compound	space group	functional	result
CdTcO4Br	C2/m	r2SCAN meta-GGA	mean Bader charge (Cd) 1.32 e; mean Bader charge (Tc) 2.63 e; mean Bader charge (O) -0.86 e; mean Bader charge (Br) -0.52 e
La2CoRh3As4	P-4m2	r2SCAN meta-GGA	mean Bader charge (La) 1.58 e; mean Bader charge (Co) 0.14 e; mean Bader charge (Rh) -0.55 e; mean Bader charge (As) -0.41 e
olivine-type sodium tetrafluoroberyllate	-	r2SCAN meta-GGA	mean Bader charge (Na) 0.91 e; mean Bader charge (Be) 1.78 e; mean Bader charge (F) -0.90 e
silver bismuth tungstate (AgBiW2O8)	C2/m	r2SCAN meta-GGA	mean Bader charge (Ag) 0.76 e; mean Bader charge (Bi) 2.16 e; mean Bader charge (W) 3.07 e; mean Bader charge (O) -1.13 e